DFT results

| compound | system | theory | remark | thermodynamic charge transition level ε(-2/-3) referenced to the Si0.5Ge0.5 valence band maximum [eV] | EC − Et (-2/-3, Si0.5Ge0.5) [eV] | (-2/-3) charge transition level above the a-SiO2 VBM [eV] | trap depth below the conduction band of amorphous SiO2, -2/-3 transition [eV] |
|---|---|---|---|---|---|---|---|
| germanium vacancy close to the interface between SiO2 and Si0.5Ge0.5(001) strained to the Si lattice constant | 9.0 Å from interface 2 on the Si0.5Ge0.5 side, at a site with 2 Ge and 2 Si nearest neighbours | HSE | one site in one model; one charge is only metastable; a nearby site is lower; a lower state of another sort isn't counted; the defect moves or rebonds away from this site; not converged with the cell's size; this method missed its lab check | 1.06 | -0.32 | 5.76 | 1.71 |